{"compound": "Sb2SeTe2", "system": "two-dimensional crystal, two layers, turned 180°, Se over Te", "method": "HSE06", "calculated smallest direct gap [eV]": 0.665}
{"compound": "BiSbTe3", "system": "two-dimensional crystal, two layers, parallel, Te over Te", "method": "HSE06@PBE", "calculated smallest direct gap [eV]": 1.135}
{"compound": "ordered AlSe0.5S0.5", "system": "two-dimensional crystal, two layers, parallel, Se over a hollow", "method": "HSE06", "calculated smallest direct gap [eV]": 3.333}
{"compound": "SnZnSe2", "system": "two-dimensional crystal, two layers, parallel, Se over Se", "method": "PBE+D3(BJ)", "calculated smallest direct gap [eV]": 0.731}
{"compound": "SnS2", "system": "two-dimensional crystal, two layers, turned 180°, S over S", "method": "HSE06", "calculated smallest direct gap [eV]": 2.585}
{"compound": "Si3H", "system": "two-dimensional crystal, two layers, parallel, H over Si", "method": "PBE0@PBE", "calculated smallest direct gap [eV]": 2.740}
{"compound": "SiSSe", "system": "two-dimensional crystal, two layers, parallel, Se over Se", "method": "HSE06@PBE", "calculated smallest direct gap [eV]": 1.994}
{"compound": "MoSTe", "system": "two-dimensional crystal, two layers, parallel, S over Mo", "method": "HSE06", "calculated smallest direct gap [eV]": 0.861}
{"compound": "ordered In0.5Ga0.5S", "system": "two-dimensional crystal, two layers, parallel, S over Ga", "method": "PBE+D3", "calculated smallest direct gap [eV]": 1.408}
{"compound": "HfSe2", "system": "sheet, two layers, parallel, Se over a deeper Se", "method": "LDA", "calculated smallest direct gap [eV]": 1.246}
{"compound": "WSeTe", "system": "two-dimensional crystal, two layers, turned 180°, Te over W", "method": "PBE+D3(BJ)", "calculated smallest direct gap [eV]": 0.947}
{"compound": "MoS2", "system": "sheet", "method": "HSE06", "calculated smallest direct gap [eV]": 2.287}
{"compound": "SnSSe", "system": "two-dimensional crystal, two layers, parallel, Se over S", "method": "PBE0@PBE", "calculated smallest direct gap [eV]": 2.541}
{"compound": "Bi2Te3", "system": "two-dimensional crystal, two layers, parallel, Te over Bi", "method": "HSE06", "calculated smallest direct gap [eV]": 1.086}
{"compound": "ordered In0.5Ga0.5S0.5Se0.5", "system": "two-dimensional crystal, two layers, turned 180°, Se over a hollow", "method": "HSE06@PBE", "calculated smallest direct gap [eV]": 1.858}
{"compound": "InS", "system": "two-dimensional crystal, two layers, parallel, S over S", "method": "PW91", "calculated smallest direct gap [eV]": 1.556}
{"compound": "WTe2", "system": "two-dimensional crystal, two layers, parallel, Te over a hollow", "method": "HSE06", "calculated smallest direct gap [eV]": 1.576}
{"compound": "SnSe2", "system": "two-dimensional crystal, two layers, parallel, Se over Sn", "method": "HSE06@PBE", "calculated smallest direct gap [eV]": 1.384}
{"compound": "GaSe", "system": "two-dimensional crystal, two layers, turned 180°, Se over Se", "method": "LDA", "calculated smallest direct gap [eV]": 1.840}
{"compound": "WSSe", "system": "two-dimensional crystal, two layers, turned 180°, S over Se", "method": "PBE+D3(BJ)", "calculated smallest direct gap [eV]": 1.147}
{"compound": "WO2", "system": "two-dimensional crystal, two layers, turned 180°, O over a hollow", "method": "PBE0@PBE", "calculated smallest direct gap [eV]": 3.109}
{"compound": "ordered In0.5Ga0.5Se", "system": "two-dimensional crystal, two layers, parallel, Se over Se", "method": "HSE06", "calculated smallest direct gap [eV]": 2.071}
{"compound": "BiSbSTe2", "system": "sheet, two layers, turned 180°, Te over Te", "method": "LDA", "remark": "doubtful", "calculated smallest direct gap [eV]": 0.536}
{"compound": "SrPbPI", "system": "two-dimensional crystal", "method": "PBE", "calculated smallest direct gap [eV]": 1.227}